First-principles data

* CaN2 (calcium nitride) in I4/mmm, No. 139, (100) face, d_slab = 5.3 Å: PBE+D4 density of states within about 0.2 eV of the Fermi energy 0.617 states/eV per atom
* intermetallic VNi2, (001) thin film, ~8 Å thick, outermost Ni replaced by Ag: r2SCAN density of states within about 0.2 eV of the Fermi energy 0.804 states/eV per atom
* ZrSnS2Se2 in Pm, sheet, 2 layers: optB88-vdW density of states within about 0.2 eV of the Fermi energy 0.179 states/eV per atom
* C40 VSi2 in P6222, (0001) surface, 6.3 Å film: LDA density of states within about 0.2 eV of the Fermi energy 0.938 states/eV per atom, spin polarization near the Fermi level -7.14 %, largest atomic spin magnetic moment 0.762 μ_B
* anti-CdI2-type Ti2O (10-11), d_slab = 11.4 Å: PW91 density of states within about 0.2 eV of the Fermi energy 0.592 states/eV per atom
* Pt2GeSi in P21/c, (001) surface, 3.7 Å film: r2SCAN+rVV10 density of states within about 0.2 eV of the Fermi energy 0.524 states/eV per atom
* romarchite (SnO): LDA (VWN) density of states within about 0.2 eV of the Fermi energy 0.035 states/eV per atom
* ordered Hf0.5Zr0.5Se2 in R-3m, No. 166: PBE density of states within about 0.2 eV of the Fermi energy 0.327 states/eV per atom